According to r2SCAN+rVV10, the reaction [C5H7O2]* + Ru(cymene)(chd) → [C5H7O2]Ru(cymene)* + chd (Ru(cymene)(chd) = (1,3-cyclohexadiene)(p-cymene)ruthenium) at a full inhibitor layer of acetylacetone (enol) (bound by Hacac + NH2* → C5H7O2* + NH3; 3.4 per nm²), less one molecule per cell, on amorphous Si3N4 with 4.3 NH2 and 4.3 NH per nm² (1.16 nm² cell) (remark: not checked against measurements; a spectator ligand has slipped on or left its metal; its edge-sharing tetrahedra may be unusually reactive; one patch of a glass that a learned potential made; the slab has a lower form) has a reaction energy from the separated reactants to the separated products of 2.12 eV.

According to PBEsol ΔSCF on r2SCAN+rVV10 geometries, a C atom (bonded to H, O and 2 C) of intact adsorbed iPrOH on HfO$_{2}$ (amorphous, 6.7 surface OH per nm²) (coverage 0.84 per nm²) (remark: not checked against measurements; one small patch, and a learned potential made the glass) has a core-level C 1s binding-energy shift (relative to C bonded to H, O and 2 C in gaseous iPrOH) of -1.01 eV.

At the scalar-relativistic ωB97M-V level, the Sn + Os system (two neutral atoms in free space) (lowest electronic state found, relative to the separate atoms) (remark: not checked against measurements) shows an interaction potential at an internuclear distance of 0.4 Å of 8318.2 eV, an interaction potential at an internuclear distance of 0.45 Å of 5762.6 eV, an interaction potential at an internuclear distance of 0.5 Å of 4122.3 eV, an interaction potential at an internuclear distance of 0.6 Å of 2261.0 eV, an interaction potential at an internuclear distance of 0.7 Å of 1295.1 eV and an interaction potential at an internuclear distance of 0.8 Å of 761.2 eV.

According to r²SCAN, an H atom (of a hydroxyl; nearest O at 0.973 and 2.37 Å; its O has Ga at 2.08 Å (which has 5 O), Zn at 2.11 Å (4 O), In at 2.19 Å (5 O)) at an O vacancy holding two H (charge +2; as one H on metal and a hydroxyl; the missing O was bonded to 2 In and 1 Ga; nearest metals Ga at 1.8 Å, In at 2.1 Å, In at 3.0 Å, Ga at 3.7 Å and Ga at 3.7 Å) in amorphous form of InGaZnO$_{4}$ (remark: such values missed their lab check, which had only other elements; a learned potential made the glass) has a quadrupolar coupling C_Q(²H) of 0.278 MHz and a quadrupolar asymmetry parameter η$_{Q}$ of 0.05.